First-principles data

V2CrFe [Fm-3m], on the lattice of V2MoFe | r2SCAN (remark: doubtful) | density of states N(E) averaged over approximately E_F ± 0.2 eV 0.550 states/eV per atom | Fermi-surface average of v_F 3.750 10⁵ m/s | spin polarization near E_F 6.66 % | G_VRH 92.66 GPa | Young's modulus E in the Hill approximation 216.6 GPa | C11 249.6 GPa
RhNi7 [Fm-3m] | r2SCAN | density of states N(E) averaged over approximately E_F ± 0.2 eV 1.201 states/eV per atom | spin polarization near E_F -74.19 % | G_VRH 108.0 GPa | Young's modulus E in the Hill approximation 278.9 GPa | C11 314.6 GPa | C12 177.0 GPa
Ba2In7Sn [P-4m2] | PBEsol+D3(BJ) | density of states N(E) averaged over approximately E_F ± 0.2 eV 0.303 states/eV per atom
SrMnZnAs [P4/nmm], on the lattice of SrMnZnP | HSE06 (remark: doubtful: a control may not isolate what it is meant to, or may not be quite as described) | density of states N(E) averaged over approximately E_F ± 0.2 eV 0.356 states/eV per atom | spin polarization near E_F -8.56 % | maximum local spin moment 4.173 Bohr magnetons
TiSe2, sheet | r2SCAN | density of states N(E) averaged over approximately E_F ± 0.2 eV 0.263 states/eV per atom
LuMg2La [Fm-3m] | LDA | density of states N(E) averaged over approximately E_F ± 0.2 eV 1.044 states/eV per atom | Fermi-surface average of v_F 3.177 10⁵ m/s
AgAl4 [R-3m] | HSEsol | density of states N(E) averaged over approximately E_F ± 0.2 eV 0.252 states/eV per atom
NiB4 [R-3m], +1.6% biaxial strain in the (0001) plane | PBEsol | density of states N(E) averaged over approximately E_F ± 0.2 eV 0.182 states/eV per atom | energy difference ΔE with respect to the unstrained lattice 4.324 meV/atom | mean in-plane stress (negative in compression) 6.465 GPa
Au4Pb [I4/m] | BEEF-vdW | density of states N(E) averaged over approximately E_F ± 0.2 eV 0.327 states/eV per atom
TiNbN [P4/nmm] | PBEsol | density of states N(E) averaged over approximately E_F ± 0.2 eV 0.522 states/eV per atom | G_VRH 84.97 GPa | Young's modulus E in the Hill approximation 227.4 GPa | C11 357.5 GPa | C12 202.2 GPa | C13 153.1 GPa
AgIn2LaBi2 [P-3m1], on the lattice of AgLi2LaBi2 | vdW-DF-C09 | density of states N(E) averaged over approximately E_F ± 0.2 eV 0.561 states/eV per atom
Ru3NiSi4 [R3] | rMS-RPBEl | density of states N(E) averaged over approximately E_F ± 0.2 eV 0.635 states/eV per atom